Simulation summary

amorphous 1:1:2 indium-gallium-zinc oxide, In atom (neighbours O at 2.10, 2.14, 2.20, 2.26, 2.27 and 2.31 Å; nearest metal Zn at 3.28 Å; 4.74 Å from the defect) at an O vacancy (charge +1; the missing O was bonded to 1 In, 1 Ga and 2 Zn; nearest metals Ga at 1.7 Å, Zn at 2.2 Å, In at 2.4 Å, Zn at 2.9 Å and Ga at 3.2 Å); r2SCAN (remark: not checked against measurements; a learned potential made the glass; this method's Ga and In couplings were 30 to 70% too small in two measured radicals; the isotropic part lacks core polarization; this form is never the stable one in HSE06); isotropic ¹¹⁵In hyperfine coupling: 71.6 MHz; principal ¹¹⁵In hyperfine value (smallest in size): 68.4 MHz; principal ¹¹⁵In hyperfine value (middle in size): 69.0 MHz; principal ¹¹⁵In hyperfine value (largest in size): 77.2 MHz
a-InGaZnO4 at a low density of 5.24 g/cm³, In atom (neighbours O at 2.07, 2.11, 2.15, 2.16 and 2.21 Å; nearest metal Ga at 2.98 Å; 7.3 Å from the defect) at an O vacancy holding two H (charge +1; as one H on metal and a hydroxyl; the missing O was bonded to 1 In, 1 Ga and 1 Zn; nearest metals Ga at 1.7 Å, Zn at 2.0 Å, Zn at 2.9 Å, In at 3.0 Å and In at 3.6 Å); HSE06 on r2SCAN geometries (remark: not checked against measurements; a learned potential made the glass; this method's Ga and In couplings were 30 to 70% too small in two measured radicals; the isotropic part lacks core polarization); isotropic ¹¹⁵In hyperfine coupling: 82.0 MHz; principal ¹¹⁵In hyperfine value (smallest in size): 81.0 MHz; principal ¹¹⁵In hyperfine value (middle in size): 82.0 MHz; principal ¹¹⁵In hyperfine value (largest in size): 83.0 MHz
amorphous 4:1:1 indium-gallium-zinc oxide, In atom (neighbours O at 2.03, 2.07, 2.11 and 2.13 Å; nearest metal Ga at 3.25 Å; 2.49 Å from the defect) at an O vacancy (charge +1; the missing O was bonded to 4 In; nearest metals In at 2.2 Å, In at 2.3 Å, In at 2.5 Å, In at 2.7 Å and Ga at 3.3 Å); HSE06 on r2SCAN geometries (remark: not checked against measurements; a learned potential made the glass; it may ionize in a larger cell; this method's Ga and In couplings were 30 to 70% too small in two measured radicals; the isotropic part lacks core polarization; this form is never the stable one in HSE06); isotropic ¹¹⁵In hyperfine coupling: 175 MHz; principal ¹¹⁵In hyperfine value (smallest in size): 172 MHz; principal ¹¹⁵In hyperfine value (middle in size): 173 MHz; principal ¹¹⁵In hyperfine value (largest in size): 180 MHz
amorphous indium gallium oxide with an atomic In:Ga ratio of 1:5, In atom (neighbours O at 2.06, 2.15, 2.18 and 2.24 Å; nearest metal Ga at 3.04 Å; 3.74 Å from the defect) with the most spin in its sphere at an O vacancy holding one H (charge 0; as H on metal; the missing O was bonded to 3 Ga; nearest metals Ga at 1.8 Å, Ga at 2.1 Å, Ga at 2.3 Å, Ga at 3.2 Å and Ga at 3.3 Å); LAK on r2SCAN geometries (remark: not checked against measurements; a learned potential made the glass; it may ionize in a larger cell; the isotropic part lacks core polarization; this form is never the stable one in HSE06); isotropic ¹¹⁵In hyperfine coupling: 2676 MHz; principal ¹¹⁵In hyperfine value (smallest in size): 2606 MHz; principal ¹¹⁵In hyperfine value (middle in size): 2616 MHz; principal ¹¹⁵In hyperfine value (largest in size): 2806 MHz